Calculated properties

compound	symmetry	system	theory	remark	result
HfO2(-111) (monoclinic, clean surface)	-	C atom (bonded to 3 H and O) of intact adsorbed SiMe3(OMe), surface concentration Γ = 0.76 nm⁻²	HSE06 ΔSCF on r2SCAN+rVV10 geometries	its lab check passed, but had no case like this	EB(C 1s) (adsorbate-free surface E_vac = 0, calibrated to one experimental line) 292.05 eV
the gas-phase ligand exchange SiF4 + SiH(CH3)3 → SiHF3 + SiF(CH3)3	-	-	ωB97M-V//ωB97X-D3(BJ)	not checked against measurements	activation enthalpy at 298 K relative to the separated reactants on the singlet surface 138.3 kJ/mol
bare hexagonal La2O3(0001) surface	-	C atom (in C3H9Si; bonded to 3 H and Si; one of 3 alike) of reacted SiMe3Cl (split into C3H9Si (on O) and Cl (on La)), surface concentration Γ = 0.83 nm⁻²	r2SCAN ΔSCF on r2SCAN+rVV10 geometries	not checked against measurements; other products may be lower	ground-state (initial-state) contribution to the C 1s binding-energy shift relative to C bonded to 3 H and Si in gaseous SiMe3Cl -0.06 eV
amorphous indium gallium zinc oxide with an atomic ratio of In:Ga:Zn = 4:1:1	-	Ga atom (bonded to 4 O; 3.67 Å from the defect) at interstitial H (charge -1; as a hydroxyl; nearest metals In at 2.5 Å, In at 2.5 Å, Zn at 2.5 Å, In at 2.8 Å and In at 3.0 Å)	LAK on r2SCAN geometries	such values missed their lab check; a learned potential made the glass; metals trap two of the electrons, and in HSE06 such forms are almost never as stable as charge +1; includes a lasting rearrangement of the glass	⁷¹Ga C_Q 20.9 MHz
vapor-phase oxidative addition (OA) step Ru(PF3)4 + HCl → RuHCl(PF3)4	-	-	PW6B95-D3(BJ)//ωB97X-D3(BJ)	the same calculation in ωB97M-V missed its lab check on transition metals' reaction enthalpies	molar reaction enthalpy ΔrH at T = 298 K -164.8 kJ/mol
amorphous SiO2 with 4.1 OH/nm²	-	band of the rock of CH2 bonded to C and N (mixed with the rock of CH3 bonded to C; the lower in wavenumber of 2 such; 2 modes per cell) at the reacting site before the step O-H* + (O)2Hf(NEtMe)2* → (O)3Hf(NEtMe)* + HNEtMe (earlier: Hf(NEtMe)4 binds at O-H and loses NEtMe as HNEtMe, then the grafted group loses NEtMe as HNEtMe to another O-H), cell area 1.5 nm²	rev-vdW-DF2	such values missed their lab check in r2SCAN+rVV10; one small patch, and a learned potential made the glass	intensity-weighted mean harmonic frequency 782 cm^-1
individual cobalt adatom on a two-monolayer pseudomorphic silver film on Ru(0001)	-	-	DFT-PBEsol	the same calculation in r2SCAN+rVV10 missed its lab check on metal adatoms; the adatom is metastable, as it's lower once it enters or rearranges the surface; the adatom is partly embedded, or the surface buckles under it; the added element's arrangement is assumed	Ead, free-atom reference (negative for exothermic adsorption) -2.770 eV
gas-phase abstraction Ru(chd)(CO)3 + Br → Ru(cyclo[CH2CHCHCHCHCH])(CO)3 + HBr	-	chd: 1,3-cyclohexadiene	PBE0-D3(BJ)//ωB97X-D3(BJ)	the same calculation in ωB97M-V missed its lab check on activation energies; the saddle lies below the separated products	ΔH‡(298 K) relative to separated reactants on the doublet surface -34.8 kJ/mol
CH3O* on Al/Cu-terminated θ-CuAl2(101)	-	-	rev-vdW-DF2	this method missed its lab check	formation energy relative to CH4(g), H2O(g) and H2(g) -0.19 eV
CdTe (F-43m) with Li on 6.25% of the Cd sites (9.0×10²⁰ cm⁻³)	-	periodic array of neutral dopants, at the undoped r2SCAN+rVV10 lattice, no spin-orbit coupling	HSE06 on r2SCAN geometries	this method missed its lab check	increase in the optical absorption threshold energy 0.498 eV; optical (conductivity) effective mass of holes 0.640 m_e; Drude plasma frequency 1.39 eV
an O vacancy with added H near the interface of amorphous ZrO2 on amorphous SiO2	-	1.2 Å into the amorphous ZrO2 from interface 1	TASK	one site in one model; the passivant doesn't stay bonded at the defect; includes a wider rearrangement of the stack; an unsure charge correction; its depth differs with its charge; the same calculation in HSE06 missed its lab check	thermodynamic transition level ε(+3/+1) relative to the valence band maximum of amorphous ZrO2 3.18 eV
otherwise clean (11-20)-oriented GaN surface	-	reaction H2(g) + C2H5* → H* + C2H6(g) (exchange with a surface group; the molecule's H atom bonds to the surface group's C atom, and the rest of the molecule stays on the surface) at a surface Ga atom, H* on an N next to the site, 1.14 nm² cell	rev-vdW-DF2//r2SCAN+rVV10	not checked against measurements	precursor-state adsorption energy before reaction (negative = bound) -0.12 eV; reaction energy from separated reactants to separated products 0.25 eV; reaction energy ΔE, separated reactants → separated products, at the most favorable site found -0.26 eV; E(adsorbed products) − E(separated reactants), before desorption -0.07 eV
W on Hf's site near the interface of amorphous HfO2 on monolayer WSe2	-	5.9 Å into the amorphous HfO2 from interface 1, at a site bonded to 7 O	TASK	one site in one model; the same calculation in HSE06 missed its lab check	ε(+2/+1) − E_VBM (monolayer WSe2) 0.33 eV; ε(+1/0) − E_VBM (monolayer WSe2) 0.41 eV
amorphous In-Ga oxide (In:Ga = 2:1)	-	In atom (bonded to 7 O; 2.36 Å from the defect) at interstitial H (charge -1; as a hydroxyl; nearest metals In at 2.1 Å, In at 2.4 Å, In at 2.4 Å, In at 2.7 Å and In at 2.8 Å)	LAK on r2SCAN geometries	such values missed their lab check, which had only other elements; a learned potential made the glass; the structure isn't a minimum in HSE06; it may ionize in a larger cell; metals trap two of the electrons, and in HSE06 such forms are almost never as stable as charge +1; the sign means little, as η is near 1	¹¹⁵In quadrupole coupling C_Q (eQV_zz/h) -147 MHz
solid Ti(C9H19O4Si2)2(OSiMe3)2 (C9H19O4Si2 has SMILES C[Si](C)(C)OC(=O)C=C([O-])O[Si](C)(C)C)	-	molecular crystal, space group C2/c, Z = 2 in the primitive cell, hypothetical structure based on the Zr analogue	rev-vdW-DF2	this method missed its lab check on differences between like compounds; this functional's sublimation energies depend on the pseudopotentials	static sublimation energy without vibrational contributions 135.5 kJ/mol; enthalpy of sublimation at 298 K 131.5 kJ/mol; intermolecular cohesive energy (molecules fixed in their crystal conformation) 162.8 kJ/mol; molecular relaxation energy (gas-phase minimum minus isolated molecule at its crystal geometry) -27.3 kJ/mol
surface reaction RuO3(OH)(ads) + H(ads) → RuO3(ads) + H2O(ads) on Al/Ru-terminated RuAl(110)	-	-	harmonic transition-state theory on r2SCAN+rVV10//rev-vdW-DF2	the same calculation in rev-vdW-DF2 missed its lab check on barriers; the saddle is only one stage's, and another may be higher; DFT didn't follow the whole path; the slab's lower magnetic state isn't used	log10 of the forward rate constant in site⁻¹ s⁻¹ at 200 °C and unit coverages -1.2; log10 of the forward rate constant in site⁻¹ s⁻¹ at 300 °C and unit coverages 1.2; log10 of the forward rate constant in site⁻¹ s⁻¹ at 400 °C and unit coverages 2.8; log10 of the site-normalized backward rate constant in s⁻¹ at unit coverages, 300 °C 8.0
V_As near the Al2O3/InAs(001) interface (In-terminated InAs)	-	IF 1, upper cation-terminated (001) InAs face against Al2O3, depth 5.1 Å in InAs, NN: 4 In	DFT-HSE06	one site in one model	spin-only total magnetic moment of the supercell, charge state -2 1 Bohr magnetons; minimum In–In distance across the vacancy (q = -2) 3.14 angstrom; max. Hirshfeld spin per atom (In, q = -2) 0.15 Bohr magnetons
hafnium silicate	#141	Ti_{Hf}–F_{O} center, charge -1, spin 1, about Cs symmetry, nucleus: Hf with 8 O at 2.10 to 2.31 Å, 3.55 Å from the atom with the most spin	PBEsol on HSE06 geometries	-	integrated spin magnetization in the atom's Voronoi volume 0.009 electrons
hydroxyl-covered β-Ga2O3(010) surface bearing 5.8 terminal and 5.8 bridging OH groups nm⁻²	-	reaction OH* + N2H4 → NHNH2* + H2O (surface group's replacement), 1.37 nm² surface cell	r2SCAN+rVV10	-	R(H-O) in the transition-state geometry, new bond 1.10 angstrom; R(Ga-N) in the transition-state geometry, new bond 1.99 angstrom; transition-state interatomic distance of the N–H bond broken in the reaction 1.47 angstrom; transition-state interatomic distance of the Ga–O bond broken in the reaction 2.24 angstrom; lower bound on the imaginary mode frequency at the first-order saddle point 310 cm^-1
Mo2N	I41/amd	free-standing 0.21 nm thick (100) film, 1 atomic layer	RPBE on rescaled r2SCAN geometries	not checked against measurements	energy per atom relative to the bulk crystal at 0 K 1.464 eV/atom; energy relative to bulk, normalised to the nominal surface area (T = 0 K) 2.06 J m⁻²
bilayer of SnSSe (S-Sn-Se from the bottom) on SnSSe (Se-Sn-S from the bottom) in AcB CbA stacking	-	stacking sequence read from the bottom up, capital letters denote anions	rev-vdW-DF2 with spin-orbit coupling	not checked against measurements	valence band edge Ev at the zone centre relative to the vacuum above the top surface -6.038 eV; contribution of layer 1 from the bottom to the valence band maximum 50 %; contribution of layer 2 from the bottom to the valence band maximum 50 %; M-valley conduction band edge Ec relative to the vacuum level on the upper side -5.524 eV; share of the CBM partial charge density in layer 1 from the bottom 50 %; share of the CBM partial charge density in layer 2 from the bottom 50 %
electron-impact cracking of Pt(CO)3(PH3) gas to Pt(CO)3⁺ + PH3 + 2e⁻	-	-	CCSD(T)//ωB97X-D3(BJ)	not checked against measurements	Eth (thermochemical, 0 K) 9.12 eV
bare 4H-SiC(11-20)	-	C atom (bonded to H and 2 C, and to Si of the surface) of intact adsorbed pyridine, coverage 0.93 per nm²	r2SCAN ΔSCF on r2SCAN+rVV10 geometries	not checked against measurements	core-level C 1s binding-energy shift (relative to C bonded to H and 2 C in gaseous pyridine, 1.39 and 1.39 Å from its heavy neighbours) -1.53 eV; initial-state part of the C 1s shift (relative to C bonded to H and 2 C in gaseous pyridine, 1.39 and 1.39 Å from its heavy neighbours) 0.33 eV; final-state (screening) part of the C 1s shift (relative to C bonded to H and 2 C in gaseous pyridine, 1.39 and 1.39 Å from its heavy neighbours) -1.86 eV
gaseous InMe2(dmp)	-	name: (3-dimethylaminopropyl)dimethylindium (DADI)	binary-encounter-Bethe (BEB) theory on G0W0 levels//ωB97X-D3(BJ)	not checked against measurements	total cross section for ionization by electron impact at 70 eV 28.7 Å²; total cross section for ionization by electron impact at 100 eV 27.9 Å²; total cross section for ionization by electron impact at 200 eV 22.1 Å²; total cross section for ionization by electron impact at 500 eV 13.1 Å²; total cross section for ionization by electron impact at 1000 eV 7.95 Å²
orthorhombic (Pca2_1) HfO2(001) ferroelectric capacitor with N-terminated TaN(111) electrodes at zero bias	-	8-cation-layer film, NaCl-type TaN coherently strained to it, single domain, atomically abrupt interfaces, cubic fluorite as the polarization reference	RPBE on r2SCAN+rVV10 geometries	not checked against measurements; an electrode reconstructed	normal component of the electric field within the film (negative if directed against the polarisation) 11.4 MV/cm
wurtzite AlN	P63mc	Y on Al's site next to a vacancy of N, charge -1, spin 1, about Cs symmetry, nucleus: Al with 3 N at 1.90 to 1.95 Å, 2.85 Å from the atom with the most spin	r2SCAN on HSE06 geometries	the ground state is unsure	aluminum-27 nuclear quadrupole coupling eQV_zz/h 5.14 MHz; integrated spin magnetization in the atom's Voronoi volume 0.281 electrons
wurtzite Al0.67Sc0.33N(0001) film sandwiched between Ti-terminated TiN(111) electrodes under short-circuit conditions	-	8 cation planes thick, ordered alloy with zigzag chains of the rarer cation, rock-salt TiN strained to fit the film, abrupt single-domain model, with 1/3 H added for each outermost cation at its top interface, polarized toward the top interface, at the interface that the polarization points toward	r2SCAN+rVV10	not checked against measurements; the electrode is strained by up to 5.6%	largest outward offset of the film's N from its terminal cation layer -0.54 angstrom
alpha-aluminum oxide	#167	Zn_{Al}–Zn_{Al} center, charge 0, spin 1, about Ci symmetry, nucleus: O with 3 Al at 1.83 to 1.97 Å and 1 Zn at 2.10 Å, 2.61 Å from the atom with the most spin, mean of 2 alike	DD-PBE0 on HSE06 geometries	HSE06, which gave the structure, may spread the hole too far	¹⁷O Fermi contact term -0.58 MHz; ¹⁷O dipolar hyperfine coupling T (A∥ = a_iso + 2T) -2.03 MHz; ¹⁷O quadrupole coupling constant 2.00 MHz; integrated spin magnetization in the atom's Voronoi volume 0.019 electrons
the gas-phase protolysis Pt(OH)F5 + H2O → Pt(OH)2F4 + HF	-	-	r2SCAN-D4//ωB97X-D3(BJ)	the same calculation in ωB97M-V missed its lab check on transition metals' reaction enthalpies; strong spin-orbit coupling is left out	molar reaction enthalpy ΔrH at T = 298 K -56.8 kJ/mol
otherwise H-terminated Si(001)-(2×1)	-	reaction GeCl3* + H* → GeCl2* + HCl(g) (elimination from an adsorbed fragment; the group's Cl leaves with the other site's H) at the two atoms of one dimer (Si-GeCl3 and Si-H), 2.36 nm² supercell	transition-state theory on rev-vdW-DF2//r2SCAN+rVV10	not checked against measurements; the products lie above the transition state; the saddle may be that of another motion	log₁₀[k(400 °C)/s⁻¹] for the barrier-crossing step -3.8; log₁₀[k(600 °C)/s⁻¹] for the barrier-crossing step 0.3; log₁₀[k(800 °C)/s⁻¹] for the barrier-crossing step 2.9; log₁₀[k(1000 °C)/s⁻¹] for the barrier-crossing step 4.7
amorphous In-Ga-Zn oxide (In:Ga:Zn = 2:1:1)	-	O atom (bonded to 1 In, 2 Ga and 1 Zn; 3.08 Å from the defect) at interstitial H (charge +1; as a hydroxyl; nearest metals Ga at 2.3 Å, In at 2.6 Å, In at 2.8 Å, Ga at 3.1 Å and In at 3.2 Å)	DFT-r2SCAN	such values missed their lab check; a learned potential made the glass; includes a lasting rearrangement of the glass	¹⁷O quadrupole coupling constant (C_Q) -3.10 MHz; quadrupolar asymmetry parameter ηQ 0.72
amorphous indium gallium zinc oxide with an atomic ratio of In:Ga:Zn = 2:1:2	-	In atom (neighbours O at 2.07, 2.16, 2.21 and 2.52 Å; H at 1.76 Å; nearest metal Ga at 3.08 Å; 1.76 Å from the defect) at an O vacancy holding one H (charge +1; as H on metal; the missing O was bonded to 2 In and 1 Zn; nearest metals In at 2.1 Å, Zn at 2.5 Å, Zn at 2.6 Å, In at 2.7 Å and Zn at 3.2 Å)	HSE06 ΔSCF on r2SCAN geometries	not checked against measurements; a learned potential made the glass; without the cell's charged background, about 0.2 eV higher per unit of positive charge	In 3d XPS binding energy shift vs. the mean over In atoms in the defect-free film 0.31 eV